C [#166] by r2SCAN+rVV10 → exfoliation energy normalised by in-plane area 22.4 meV Å⁻², E_exfol/atom 59 meV per atom, Φ_monolayer 4.26 eV, monolayer thickness t (top to bottom atomic plane) 0 Å, relaxation strain of the exfoliated layer 0.0 %
PtTiS4 [C2/m] by r2SCAN+rVV10 → exfoliation energy normalised by in-plane area 20.2 meV Å⁻², E_exfol/atom 69 meV per atom, exfoliation energy from a more stable stacking 20.7 meV Å⁻²
ThH2P2O6 [#164] by r2SCAN+rVV10 → exfoliation energy normalised by in-plane area 16.3 meV Å⁻², E_exfol/atom 44 meV per atom, ionisation energy of the monolayer 7.05 eV, depth of the monolayer conduction band minimum below the vacuum level 1.18 eV
TaInI6 [#12] by r2SCAN+rVV10 → exfoliation energy normalised by in-plane area 14.3 meV Å⁻², E_exfol/atom 95 meV per atom, ionisation energy of the monolayer 4.85 eV
Rh2TeSeBr2 [#8] by r2SCAN+rVV10 → exfoliation energy normalised by in-plane area 18.6 meV Å⁻², E_exfol/atom 75 meV per atom, exfoliation energy from a more stable stacking 19.1 meV Å⁻², vacuum potential jump across the isolated layer 0.59 eV, monolayer thickness t (top to bottom atomic plane) 2.97 Å
SnZrSe4 [#10] by r2SCAN+rVV10 → exfoliation energy normalised by in-plane area 17.8 meV Å⁻², E_exfol/atom 76 meV per atom, N(EF) of the monolayer 0.11 per eV per atom, VB–CB overlap (monolayer) 0.07 eV, Φ_monolayer 6.17 eV
HfSe2O6 [#146] by r2SCAN+rVV10 → exfoliation energy normalised by in-plane area 15.5 meV Å⁻², E_exfol/atom 38 meV per atom, ionisation energy of the monolayer 6.23 eV
GaGeSe3 [P-31m] by r2SCAN+rVV10 → exfoliation energy normalised by in-plane area 16.7 meV Å⁻², E_exfol/atom 59 meV per atom, exfoliation energy from a more stable stacking 18.2 meV Å⁻², ionisation energy of the monolayer 6.12 eV, depth of the monolayer conduction band minimum below the vacuum level 4.49 eV
Co3TeO8 [#166] by r2SCAN+U+rVV10 → exfoliation energy normalised by in-plane area 22.0 meV Å⁻², E_exfol/atom 53 meV per atom, exfoliation energy from a more stable stacking 22.5 meV Å⁻², Φ_monolayer 7.70 eV
AlSbO3 [#19] by r2SCAN+rVV10 → exfoliation energy normalised by in-plane area 23.2 meV Å⁻², E_exfol/atom 63 meV per atom, exfoliation energy of the unrelaxed monolayer 31.1 meV Å⁻²
PaMnI6 [#12] by r2SCAN+U+rVV10 → exfoliation energy normalised by in-plane area 13.3 meV Å⁻², E_exfol/atom 84 meV per atom, ionisation energy of the monolayer 5.31 eV
Hf2CBi2 [R-3m] by r2SCAN+rVV10 → exfoliation energy normalised by in-plane area 25.6 meV Å⁻², E_exfol/atom 50 meV per atom, exfoliation energy from a more stable stacking 27.0 meV Å⁻², N(EF) of the monolayer 0.31 per eV per atom, Φ_monolayer 4.07 eV